First-principles data

DFT (r2SCAN) predicts that NiAs-type PtSn [P63/mmc] has a density of 12.82 g/cm³, an energy above competing phases of -84 meV/atom and a states at Fermi level of 0.34 per eV per atom. In experiments on it, the density is 13.18 g/cm³ (niggliite, nickeline group). DFT (r2SCAN) gives Ba8CoNb6O24 [P-3m1] a formation energy of -3.1 eV/atom. r²SCAN+D4 gives AlSiTe3 [P-31m] a bulk modulus of 28 GPa. the study of adsorption in HSE06 (starting from r²SCAN's structures) predicts that the (001) surface of HfTiAs [I4/mmm] has an adsorption energy of H by HSE06 of -0.67 eV, an adsorption energy of N by HSE06 of -0.73 eV and an adsorption energy of H less that of N by HSE06 of 0.06 eV. hybrid DFT (HSE06) predicts that Pr7YNi8Bi8 [F-43m] has a volume of 24 Å³/atom. hybrid DFT (HSE06) predicts that TbVO3 [Pnma] (remark: 4f levels left out) has a calculated band gap of 2.8 eV. DFT (r2SCAN) gives the (211) surface of L10 TiGa a surface energy of 1.8 J/m2. r²SCAN+rVV10 predicts that NiIn31Sn16Se16 [P2] has a bulk modulus of 42 GPa. r²SCAN+rVV10 gives La5SbTe4 [I4/mmm] a net magnetic moment of 0.0 μB/atom. DFT (r2SCAN) gives Ni3CdN [Pm-3m] a bulk modulus of 203 GPa. r²SCAN+U+rVV10 gives orthorhombic VPO4 [Cmcm] a bulk modulus of 123 GPa. DFT (r2SCAN) predicts that Ta12Al3C8 [P63/mcm] has a net magnetic moment of 0.0 μB/atom. r²SCAN+U with 6 eV on Ni predicts that the (110) surface of Bi2NiO6 [P42/mnm] (on: cation, u: Ni 6) (remark: with the H2O split) has an adsorption energy of H2O on a metal or metalloid ion of -1.94 eV and an adsorption energy of CO on a metal or metalloid ion less that of H2O of 1.54 eV. DFT (r2SCAN) gives the (0001) surface of Ta2ZnB [P63/mmc] a surface energy of 1.7 J/m2. r²SCANh predicts that ScGa15Al16As32 [I-42m] has a calculated band gap with spin-orbit coupling of 1.87 eV, a density of 4.45 g/cm³ and an energy above competing phases of 28 meV/atom. r²SCANh predicts that Bi3InO6 [R-3] has a net magnetic moment of 0.0 μB/atom.